Simulation summary

Task: estimate the r2SCAN+rVV10 with HSE06 band edges result for luzonite-type In3GaAs4 [P-43m].
Answer: p type limit above valence band -0.60 eV and n type limit below conduction band -0.99 eV